Calculated properties

a shorted capacitor of wurtzite Ga0.67Sc0.33N (0001) between Al(111) electrodes, 8 cation planes thick, ordered alloy with zigzag chains of the rarer cation, fcc Al strained to fit the film, single domain, at the interface that the polarization points away from; r2SCAN+rVV10 (remark: not checked against measurements; an electrode reconstructed; an interface reacted); area-normalised count of contacts from film scandium to electrode aluminum 14.1 per nm²; d_min(Sc_film–Al_electrode) 2.86 angstrom; mean interfacial bond length between film Sc and electrode Al 3.15 angstrom